Simulation summary

With r2SCAN+rVV10, we obtain for vanadium (V, which isn't a vacancy) on As's site in α-As2Te3 in C2/m (on the 4i site with 6 Te neighbours at a mean 2.87 Å) a Bader charge on V for defect charge state q = 0 of 1.17 e and a Bader charge on V for defect charge state q = -1 of 1.07 e.